Calculated properties

FeBi2Se4, sheet, +1.5% biaxial strain in its plane; WC; average DOS within approximately ±0.2 eV of the Fermi level: 0.540 states/eV per atom; spin polarization near the Fermi level: -92.83 %; largest local spin magnetic moment μ_spin: 3.273 μB
RuCuAl4 [P4/mmm, tetragonal], [100]–[001] shear strain: +6.75%; DFT-PBEsol; average DOS within approximately ±0.2 eV of the Fermi level: 0.343 states/eV per atom; strain energy: 10.58 meV per atom; shear stress τ: 3.160 GPa
ordered In0.5Ga0.5As0.5Sb0.5 [P3m1, trigonal], (0001) in-plane biaxial strain of -0.5%; DFT-PBE; average DOS within approximately ±0.2 eV of the Fermi level: 0.121 states/eV per atom; strain energy: 0.484 meV per atom; avg. in-plane stress (+ = tension): -0.467 GPa
orthorhombic ruthenium diboride, biaxially strained by +2.4% in the (001) plane, cell otherwise fixed; DFT-PBEsol; average DOS within approximately ±0.2 eV of the Fermi level: 0.217 states/eV per atom; strain energy: 21.06 meV per atom; avg. in-plane stress (+ = tension): 15.09 GPa
silicon carbide (SiC) [Pmma, orthorhombic], under an applied pressure of 4 GPa; DFT (r2SCAN); average DOS within approximately ±0.2 eV of the Fermi level: 0.182 states/eV per atom; Fermi velocity averaged over the Fermi surface: 8.776 10⁵ m/s
Ga4NAs3 [Cmmm, orthorhombic], under an applied pressure of 12 GPa; DFT (LDA); average DOS within approximately ±0.2 eV of the Fermi level: 0.318 states/eV per atom
Hf2NbSe6 [Immm]; DFT (r2SCAN); average DOS within approximately ±0.2 eV of the Fermi level: 0.782 states/eV per atom
MnAgBr2 [R3m, rhombohedral]; DFT-PBE; average DOS within approximately ±0.2 eV of the Fermi level: 0.444 states/eV per atom; Fermi velocity averaged over the Fermi surface: 1.635 10⁵ m/s; spin polarization near the Fermi level: -78.72 %; largest local spin magnetic moment μ_spin: 3.910 μB